DFT results

NiPt₂Fe (I-4m2)
functional: DFT-LDA
remark: doubtful: it includes the strain energy of another functional's geometry
enthalpy of formation: -0.08 eV atom⁻¹

Y₃C₂ (R-3m)
functional: r2SCAN+SOC
enthalpy of formation: -0.49 eV atom⁻¹

Al₃Zn₃As₂PS₃ (Cm)
functional: PET-OMat-S (machine-learned potential)
enthalpy of formation: -0.68 eV atom⁻¹

Pd₃Pt₃Mo (P6₃/m)
functional: vdW-DF-cx
remark: doubtful: it includes the strain energy of another functional's geometry
enthalpy of formation: -0.20 eV atom⁻¹

TiAlCl6 (R-3)
functional: DFT (PBEsol)
enthalpy of formation: -1.53 eV atom⁻¹

BiAu₄In₂Sb (Amm2)
functional: HSE06 hybrid DFT
remark: doubtful: it includes the strain energy of another functional's geometry
enthalpy of formation: -0.10 eV atom⁻¹

ordered Mg₀.₅Zn₀.₅Se (Pmc2₁)
functional: PBEsol+D3
remark: doubtful: it includes the strain energy of another functional's geometry
enthalpy of formation: -0.91 eV atom⁻¹

CuNb₂Ti (P4mm)
functional: PET-MAD-S 1.6 (machine-learned potential)
enthalpy of formation: 0.03 eV atom⁻¹

Sn₂TaS₃Se₃ (Cm)
functional: PET-OMAD-S (machine-learned potential)
remark: doubtful: it includes the strain energy of another functional's geometry
enthalpy of formation: -0.54 eV atom⁻¹

ordered CuGaSe₁.₅Te₀.₅ (C2)
functional: BLYP
remark: doubtful: it includes the strain energy of another functional's geometry
enthalpy of formation: -0.42 eV atom⁻¹

CsAsH₂ (Cm)
functional: SCAN+rVV10
remark: doubtful: it includes the strain energy of another functional's geometry
enthalpy of formation: -0.30 eV atom⁻¹

CdGe2O5 (P-1)
functional: DFT (PBEsol)
enthalpy of formation: -1.59 eV atom⁻¹

CoPtNi3Al3 (P4mm)
functional: HSE06 hybrid DFT
remark: doubtful: it includes the strain energy of another functional's geometry
enthalpy of formation: -0.50 eV atom⁻¹

NiInO₃ (R3c)
functional: r2SCAN meta-GGA
enthalpy of formation: -1.42 eV atom⁻¹

Sn2HfF8 (C2/m)
functional: MS-PBEl
remark: doubtful: it includes the strain energy of another functional's geometry
enthalpy of formation: -2.81 eV atom⁻¹

Ni₂LaSbN (Cmcm)
functional: BLYP
enthalpy of formation: -0.64 eV atom⁻¹

ZnRh₄Hf₂Sc (R-3m)
functional: DFT (PBEsol)
enthalpy of formation: -0.86 eV atom⁻¹

Au₈Pd₈PtRuBa₆ (P2)
functional: PET-OMat-S (machine-learned potential)
enthalpy of formation: -0.48 eV atom⁻¹

ZrAg4 (I4/m)
functional: HSE06 hybrid DFT
remark: doubtful: it includes the strain energy of another functional's geometry
enthalpy of formation: -0.01 eV atom⁻¹

ordered HfCuSn₀.₅Si₀.₅As₀.₅P₀.₅ (I2₁2₁2₁)
functional: OFR2
remark: doubtful: it includes the strain energy of another functional's geometry
enthalpy of formation: -0.49 eV atom⁻¹

Hg₂CdSe₃ (Cc)
functional: DFT (PBEsol)
enthalpy of formation: -0.34 eV atom⁻¹

Al₆Cu₂CoIr (P3m1)
functional: DFT (PBEsol)
enthalpy of formation: -0.48 eV atom⁻¹

Zn₈AuAg₃Ti₄ (I4/mmm)
functional: MACE-MPA-0 (machine-learned potential)
enthalpy of formation: -0.09 eV atom⁻¹

Ni₃Co (R-3m)
functional: MACE-MPA-0 (machine-learned potential)
enthalpy of formation: 0.00 eV atom⁻¹